At the HSE06 level, rhenium at the gallium position in beta-Ga2O3 (charge +1, spin 3/2, on the Ga site with 6 O at a mean 2.00 Å, about Cs symmetry, nucleus: O with 2 Ga at 1.86 to 1.98 Å and 1 Re at 2.00 Å, 2.0 Å from the atom with the most spin, mean of 2 alike) shows a ¹⁷O Fermi contact term of -1.76 MHz, a uniaxial hyperfine constant b of the oxygen-17 nucleus (A∥ = a + 2b) of -3.29 MHz, a nuclear quadrupole coupling constant of ¹⁷O of 5.11 MHz, a ηQ of 0.39, an atomic spin population (Voronoi partitioning) of 0.116 electrons and a s-orbital spin population in the atom's PAW sphere of 0.001 electrons.
According to r2SCAN+rVV10, a T-phase (P4mm) PbTiO3 (001) layer between two grounded Pt (001) contacts (film of 17 cation planes ending in TiO2, fcc Pt taking the film's in-plane lattice, abrupt single-domain model, one complete Al layer replacing the outermost cations at the top interface, top interface at the head of P) (remark: not checked against measurements; carriers spilled into the film in r2SCAN+rVV10, so barriers and fields reflect a pinned band edge, not the interface) has an electron barrier shift ΔΦe at the upper interface (nonstoichiometric minus stoichiometric) of -0.46 eV.
At the r2SCAN on HSE06 geometries level, the complex formed by vanadium at the silicon position and phosphorus at the silicon position in 4H-SiC (4H polytype, charge 0, spin 1, on the quasi-cubic site of Si and the quasi-cubic site of Si, about C1 symmetry, nucleus: Si with 4 C at 1.84 to 1.90 Å, 3.09 Å from the atom with the most spin, mean of 2 alike) (remark: the isotropic part lacks core polarization) shows a ²⁹Si isotropic hyperfine coupling constant of -20.2 MHz and a b(²⁹Si) (A∥ = a + 2b) of -0.96 MHz.
At the BEEF-vdW on rev-vdW-DF2 geometries level, an ordered monolayer of the sulfonic acid C18H38O3S (R-SO3H → RSO3* + ½ H2, R = octadecyl) on clean Pt(111) (molecular coverage 5 nm⁻², 1 per periodic cell) (remark: this kind of calculation missed its lab check; such changes were mostly too negative; includes a rearrangement of the surface) shows a work-function modification Δϕ due to the coating of -2.21 eV.